Computed values

- tetragonal SrPbHf2O6 (I-42m, tetragonal): SevenNet-l3i5 (machine-learned potential) average volume per atom 14 Å³ per atom
- Nb2CuAl (Pmmm), +0.5% biaxial strain in the (001) plane: PET-OMat-S (machine-learned potential) average volume per atom 16 Å³ per atom